At the LAK on r2SCAN geometries level, InAlP2 (space group P-4m2) in which C replaces 6.25% of the Al atoms (6.8×10²⁰ cm⁻³) (chemically ordered alloy, supercell of neutral dopants, lattice constants from undoped r2SCAN, m dopant site, SOC not included) (remark: not checked against measurements; another form is close in energy, and other methods may prefer it) shows a calculated mean energy of the second-lowest majority-spin impurity band in the gap above the valence band edge of 2.03 eV, a calculated E_min − E_VBM of the second-lowest majority-spin impurity band in the gap of 1.85 eV, a calculated upper edge of the second-lowest majority-spin in-gap impurity band relative to the VBM of 2.16 eV, an occupation of the second-lowest majority-spin in-gap impurity band of 0.0 %, a fraction on the carbon atom of the second-lowest majority-spin impurity band in the gap of 13 % and a weight of the second-lowest majority-spin in-gap impurity band on the atoms neighboring C of 30 %.
At the HSE06 on r2SCAN geometries level, ZnO (P63mc) with Mo on 6.25% of the Zn sites (2.6×10²¹ cm⁻³) (periodic array of neutral dopants, at the undoped r2SCAN lattice, site symmetry m, no spin-orbit coupling) (remark: not checked against measurements; another form is close in energy, and other methods may prefer it) shows a calculated mean energy of the second-lowest majority-spin impurity band in the gap above the valence band edge of 2.40 eV, a calculated E_min − E_VBM of the second-lowest majority-spin impurity band in the gap of 2.03 eV, a calculated upper edge of the second-lowest majority-spin in-gap impurity band relative to the VBM of 2.51 eV, an occupation of the second-lowest majority-spin in-gap impurity band of 100 %, a fraction on the molybdenum atom of the second-lowest majority-spin impurity band in the gap of 65 % and a weight of the second-lowest majority-spin in-gap impurity band on the atoms neighboring Mo of 21 %.